Simulation summary

When the tetragonal (P42/nmc) phase of HfO2 doped with Ba on 3.12% of cation sites, with 1.56% of the O sites vacant for charge compensation (clamped to the polar phase's (001) plane at -1% biaxial strain, in its own lowest orientation, one quasi-random Hf31BaO63 cell) is calculated with DFT-LDA (remark: the same calculation in r2SCAN+rVV10 missed its lab check; the tetragonal cell is distorted, and is tetragonal only on average), the ΔE relative to the polar Pca2_1 film is 55.8 meV per formula unit.
When tetragonal (P42/nmc) Hf0.5Zr0.5O2 with Al on 6.25% of the cation sites and compensating vacancies on 1.56% of the O sites (clamped to the polar phase's (111) plane at 0% biaxial strain, in its own lowest orientation, one quasi-random Hf15Zr15Al2O63 cell) is calculated with r2SCAN+rVV10 (remark: this method missed its lab check; the tetragonal cell is distorted, and is tetragonal only on average), the ΔE relative to the polar Pca2_1 film is 15.8 meV per formula unit.
We ran GGA-PBEsol on antipolar orthorhombic (Pbca) ZrO2 doped with 6.25 cat.% Al, charge-compensated by oxygen vacancies on 1.56% of the O sites (clamped to the polar phase's (001) plane at -1% biaxial strain, in its own lowest orientation, one quasi-random Zr30Al2O63 cell) (remark: not checked against measurements) and found that its ΔE relative to the polar Pca2_1 film is 2.2 meV per formula unit.
We ran r2SCAN+rVV10 on tetragonal (P42/nmc) HfO2 with Al on 6.25% of the cation sites and compensating vacancies on 1.56% of the O sites (clamped to the polar phase's (001) plane at 0% biaxial strain, in its own lowest orientation, one quasi-random Hf30Al2O63 cell) (remark: this method missed its lab check; the tetragonal cell is distorted, and is tetragonal only on average) and found that its ΔE relative to the polar Pca2_1 film is 25.4 meV per formula unit.
We ran r2SCAN+rVV10 on polar orthorhombic (Pca21) Hf0.5Zr0.5O2 with Ge on 6.25% of the cation sites (clamped to the polar phase's (111) plane at +2% biaxial strain, in its own lowest orientation, one quasi-random Hf15Zr15Ge2O64 cell) (remark: not checked against measurements) and found that its ΔE relative to the polar Pca2_1 film is 0.0 meV per formula unit.
We ran DFT-LDA on antipolar orthorhombic (Pbca) Hf0.5Zr0.5O2 doped with 6.25 cat.% Gd, charge-compensated by oxygen vacancies on 1.56% of the O sites (clamped to the polar phase's (001) plane at -1% biaxial strain, in its own lowest orientation, one quasi-random Hf15Zr15Gd2O63 cell) (remark: not checked against measurements) and found that its ΔE relative to the polar Pca2_1 film is -15.6 meV per formula unit.
We ran GGA-PBEsol on monoclinic (P21/c) Hf0.5Zr0.5O2 with Y on 6.25% of the cation sites and compensating vacancies on 1.56% of the O sites (clamped to the polar phase's (001) plane at -1% biaxial strain, in its own lowest orientation, one quasi-random Hf15Zr15Y2O63 cell) (remark: not checked against measurements) and found that its ΔE relative to the polar Pca2_1 film is -32.2 meV per formula unit.
When the tetragonal (P42/nmc) phase of HfO2 doped with Mg on 3.12% of cation sites, with 1.56% of the O sites vacant for charge compensation (clamped to the polar phase's (111) plane at 0% biaxial strain, in its own lowest orientation, one quasi-random Hf31MgO63 cell) is calculated with r2SCAN+rVV10 (remark: this method missed its lab check; the tetragonal cell is distorted, and is tetragonal only on average), the ΔE relative to the polar Pca2_1 film is 51.7 meV per formula unit.
We ran HSE06 on r2SCAN+rVV10 geometries on orthorhombic Pca2₁ Hf0.5Zr0.5O2 (clamped to the polar phase's (001) plane at +2% biaxial strain, in its own lowest orientation, one quasi-random Hf16Zr16O64 cell) (remark: not checked against measurements) and found that its ΔE relative to the polar Pca2_1 film is -11.6 meV per formula unit.
When the tetragonal (P42/nmc) phase of ZrO2 doped with Gd on 6.25% of cation sites, with 1.56% of the O sites vacant for charge compensation (clamped to the polar phase's (001) plane at -2% biaxial strain, in its own lowest orientation, one quasi-random Zr30Gd2O63 cell) is calculated with HSE06 on r2SCAN+rVV10 geometries (remark: the same calculation in r2SCAN+rVV10 missed its lab check), the ΔE relative to the polar Pca2_1 film is -7.2 meV per formula unit.
When antipolar orthorhombic Pbca HfO2 (clamped to the polar phase's (001) plane at +3% biaxial strain, in its own lowest orientation) is calculated with GGA-PBEsol (remark: not checked against measurements), the ΔE relative to the polar Pca2_1 film is -26.8 meV per formula unit.
When Hf0.5Zr0.5O2 in the orthorhombic Pbcn structure with 6.25% Ce substitution on the cation sublattice (clamped to the polar phase's (001) plane at -3% biaxial strain, in its own lowest orientation, one quasi-random Hf15Zr15Ce2O64 cell) is calculated with r2SCAN meta-GGA (remark: not checked against measurements), the ΔE relative to the polar Pca2_1 film is -17.7 meV per formula unit.
We ran r2SCAN+rVV10 on Ge-doped t-ZrO2 (P42/nmc, 6.25% Ge on cation sites) (clamped to the polar phase's (001) plane at 0% biaxial strain, in its own lowest orientation, one quasi-random Zr30Ge2O64 cell) (remark: this method missed its lab check) and found that its ΔE relative to the polar Pca2_1 film is -11.5 meV per formula unit.
When HfO2 in the orthorhombic Pbcn structure with 6.25% Ti substitution on the cation sublattice (clamped to the polar phase's (001) plane at -1% biaxial strain, in its own lowest orientation, one quasi-random Hf30Ti2O64 cell) is calculated with r2SCAN meta-GGA (remark: not checked against measurements), the ΔE relative to the polar Pca2_1 film is -3.0 meV per formula unit.
We ran r2SCAN meta-GGA on antipolar o-Hf0.5Zr0.5O2 (Pbca) with Si substituted at 6.25% of the cation sites (clamped to the polar phase's (001) plane at -2% biaxial strain, in its own lowest orientation, one quasi-random Hf15Zr15Si2O64 cell) (remark: not checked against measurements) and found that its ΔE relative to the polar Pca2_1 film is -0.3 meV per formula unit.
We ran r2SCAN meta-GGA on antipolar orthorhombic (Pbca) Hf0.5Zr0.5O2 doped with 3.12 cat.% Ca, charge-compensated by oxygen vacancies on 1.56% of the O sites (clamped to the polar phase's (001) plane at +2% biaxial strain, in its own lowest orientation, one quasi-random Zr16Hf15CaO63 cell) (remark: not checked against measurements) and found that its ΔE relative to the polar Pca2_1 film is -21.3 meV per formula unit.
We ran HSE06 on r2SCAN+rVV10 geometries on the tetragonal (P42/nmc) phase of ZrO2 doped with Y on 6.25% of cation sites, with 1.56% of the O sites vacant for charge compensation (clamped to the polar phase's (111) plane at 0% biaxial strain, in its own lowest orientation, one quasi-random Zr30Y2O63 cell) (remark: the same calculation in r2SCAN+rVV10 missed its lab check) and found that its ΔE relative to the polar Pca2_1 film is 6.5 meV per formula unit.
When the tetragonal (P42/nmc) phase of Hf0.5Zr0.5O2 doped with Sc on 6.25% of cation sites, with 1.56% of the O sites vacant for charge compensation (clamped to the polar phase's (111) plane at -3% biaxial strain, in its own lowest orientation, one quasi-random Hf15Zr15Sc2O63 cell) is calculated with r2SCAN+rVV10 (remark: this method missed its lab check; the tetragonal cell is distorted, and is tetragonal only on average), the ΔE relative to the polar Pca2_1 film is -27.2 meV per formula unit.
When Si-doped t-HfO2 (P42/nmc, 6.25% Si on cation sites) (clamped to the polar phase's (111) plane at 0% biaxial strain, in its own lowest orientation, one quasi-random Hf30Si2O64 cell) is calculated with DFT-LDA (remark: the same calculation in r2SCAN+rVV10 missed its lab check; the tetragonal cell is distorted, and is tetragonal only on average), the ΔE relative to the polar Pca2_1 film is -8.7 meV per formula unit.
We ran r2SCAN+rVV10 on polar orthorhombic (Pca21) Hf0.5Zr0.5O2 with uncompensated vacancies on 1.56% of the O sites (clamped to the polar phase's (001) plane at -2% biaxial strain, in its own lowest orientation, one quasi-random Hf16Zr16O63 cell) (remark: not checked against measurements) and found that its ΔE relative to the polar Pca2_1 film is -22.1 meV per formula unit.
When orthorhombic Pca2₁ ZrO2 (clamped to the polar phase's (001) plane at +3% biaxial strain, in its own lowest orientation) is calculated with r2SCAN+rVV10 (remark: not checked against measurements), the ΔE relative to the polar Pca2_1 film is -19.7 meV per formula unit.
When antipolar orthorhombic (Pbca) Hf0.5Zr0.5O2 with Ga on 6.25% of the cation sites and compensating vacancies on 1.56% of the O sites (clamped to the polar phase's (001) plane at +2% biaxial strain, in its own lowest orientation, one quasi-random Hf15Zr15Ga2O63 cell) is calculated with HSE06 on r2SCAN+rVV10 geometries (remark: not checked against measurements), the ΔE relative to the polar Pca2_1 film is 7.2 meV per formula unit.
We ran HSE06 on r2SCAN+rVV10 geometries on silicon-doped ZrO2 in the polar Pca2_1 phase, Si on 6.25% of cation sites (clamped to the polar phase's (001) plane at -1% biaxial strain, in its own lowest orientation, one quasi-random Zr30Si2O64 cell) (remark: not checked against measurements) and found that its ΔE relative to the polar Pca2_1 film is 0.0 meV per formula unit.
We ran GGA-PBEsol on the tetragonal (P42/nmc) phase of Hf0.5Zr0.5O2 doped with Mg on 3.12% of cation sites, with 1.56% of the O sites vacant for charge compensation (clamped to the polar phase's (111) plane at 0% biaxial strain, in its own lowest orientation, one quasi-random Zr16Hf15MgO63 cell) (remark: the same calculation in r2SCAN+rVV10 missed its lab check) and found that its ΔE relative to the polar Pca2_1 film is 35.9 meV per formula unit.